{"formula": "KScSe2", "sg": "P4/mbm", "xc": "evGW0@r2SCAN", "theoretical minimum direct band gap [eV]": 2.591}